With r2SCAN meta-GGA, we obtain for B2FeIrSc (I-4m2) a cell volume per atom of 11.5 Å³ per atom.

With r2SCAN+rVV10, we obtain for BaCaCu4O6 (P21/m) a calculated E_gap of 0.37 eV.

With r2SCAN meta-GGA, we obtain for AuNb3Ta2 (Cmmm) a lattice constant a of 4.655 Å, a b-axis length of 13.49 Å, a c-axis length of 3.399 Å, a density of 13.03 g/cm3 and a mean NN distance of 2.808 Å.

Calculations on CsF6MnV (P312) with MACE-MPA-0 (machine-learned potential) (remark: without LO-TO splitting) yield a top zone-centre optical mode of 484 1/cm.

Calculations on AgCu2 (C2/m) with PET-OMat-S (machine-learned potential) yield a modulus of rigidity (Hill average) of 34.26 GPa, a VRH-averaged elastic modulus E of 93.77 GPa, an E − E(P63/mmc) of -106.9 meV/atom, a Hill-averaged Poisson ratio of 0.368, a longitudinal acoustic velocity (polycrystalline average) of 4.179 km s⁻¹ and a transverse acoustic velocity v_T in polycrystalline form of 1.908 km s⁻¹.

With optPBE-vdW, we obtain for GaSb (Pa-3) a cell volume per atom of 28.0 Å³ per atom.

Calculations on BaBiK (P-62m) with AM05 yield a bulk modulus B_0 of 22 GPa.

Calculations on Ag3F7V (Cm) (in the unit cell of Ag3MnF7) with DFT (PBEsol) yield a total magnetic moment per atom of 0.09 μB per atom.

Calculations on CaO8Se2Tl2 (R-3m) with HISS+SOC yield a cell volume per atom of 16.3 Å³ per atom.

Calculations on NaBa3Ta2O9 (P-3m1) (+1.8% shear strain between [1-100] and [11-20]) with HSE06 hybrid DFT yield a calculated E_gap of 0.00 eV.

Calculations on Cu2InAlS2Se2 (P1) (at 6 GPa) with SCAN0 yield a calculated direct band gap of 2.953 eV.

With DFT (PBEsol), we obtain for As2In4NSb (R3m) (-3% uniaxial strain parallel to [0001]) a calculated E_gap of 0.00 eV.

Calculations on BiGe2Mg2Sb3 (C2) with r2SCAN meta-GGA yield a heat of formation of -0.09 eV/atom.

Calculations on hexagonal O8U3 with r2SCAN meta-GGA (remark: doubtful; without LO-TO splitting) yield a top zone-centre optical mode of 485 1/cm.

With r2SCAN meta-GGA, we obtain for Ge2Hf2Pd4Si2Zr (Immm) a cell volume per atom of 16.3 Å³ per atom.

Experiment gives unstrained Mn3Ge (D0_22, I4/mmm) a saturation moment per atom of 0.23 μB (298 K, composition Mn3.4Ge). With LDA (VWN), we obtain for Mn3Ge (Pm-3n) (on the lattice of Mo3Ge) a total magnetic moment per atom of 1.91 μB per atom.

Measurements on Kr (solid, Fm-3m) at ambient pressure find a band gap of 11.61 eV. Calculations on Kr (P63/mmc) (under 2 GPa) with MS-B86bl yield a calculated E_gap of 8.61 eV.

With MACE-MPA-0 (machine-learned potential), we obtain for AuIrMo (P21/m) (in the unit cell of MoIrNi) a modulus of rigidity (Hill average) of 183.3 GPa, a VRH-averaged elastic modulus E of 494.7 GPa, a Hill-averaged Poisson ratio of 0.349, a longitudinal acoustic velocity (polycrystalline average) of 6.337 km s⁻¹, a transverse acoustic velocity v_T in polycrystalline form of 3.052 km s⁻¹ and a Debye temperature (elastic) of 427.5 K.

Calculations on MgNa2S4Sn (I-42m) with HSE06 hybrid DFT yield a heat of formation of -1.03 eV/atom.

Calculations on 2H-AlCuO2 with G0W0+BSE (remark: doubtful: the reference from which the result counts may be unsound) yield a binding energy E_bind of the lowest momentum-direct exciton of 0.565 eV.

Calculations on YHf2N3 (I4/mmm) with PET-OMAD-S (machine-learned potential) yield a heat of formation of -1.91 eV/atom.

Calculations on BaN2Zr (R-3m) (biaxially strained by -1.6% in the (10-10) plane) with MACE-MPA-0 (machine-learned potential) yield a ΔE vs. the undeformed cell of 7.714 meV/atom and a mean in-plane stress σ_∥ (positive = tensile) of -4.943 GPa.

Calculations on TaW5Zr4 (P4/mmm) (in the unit cell of TaNb4W5) with optPBE-vdW yield a DOS within ~0.2 eV of E_F of 1.325 states/eV per atom.

Calculations on Rb3SbF6 (R3) (+1% biaxial strain in the (0001) plane) with HSE06 hybrid DFT yield a lattice constant a of 6.936 Å, a c-axis length of 15.61 Å, a density of 3.771 g/cm3, a mean NN distance of 2.356 Å, a minimum distance from F to its nearest neighbors of 2.056 Å and a longest F–X distance (X = first-shell neighbor) of 2.328 Å.

With r2SCAN meta-GGA, we obtain for Ba2Lu2O5 (Ima2) an electron effective mass of 0.52 m₀.

With DFT (PBEsol), we obtain for Ag2SSe2Si (Cmc21) a hole effective mass (harmonic mean over directions) of 0.766 m₀.

Calculations on CaInZnSi2 (I-4m2) with DFT-LDA yield a DOS within ~0.2 eV of E_F of 0.320 states/eV per atom.

Calculations on In3O (P6322) with SCAN yield a DOS within ~0.2 eV of E_F of 0.184 states/eV per atom.

With BEEF-vdW, we obtain for Hg3S4Te2Zn3 (P3m1) a cell volume per atom of 27.0 Å³ per atom.

Calculations on HfSbV (I4/mmm) (biaxially strained by +0.5% in the (110) plane) with PBEsol+DMFT yield a maximum PM-phase persistent d-shell moment of 0.263 μ_B, a maximum instantaneous local moment of a d shell of 1.853 μ_B and an effective mass enhancement of 1.232.

With MACE-MPA-0+D3(BJ) (machine-learned potential), we obtain for As4Ir4S3Te (R3) a cell volume per atom of 17.2 Å³ per atom.

With PBEsol+SOC, we obtain for B2Fe2Mn (P4/mbm) a calculated E_gap of 0.00 eV.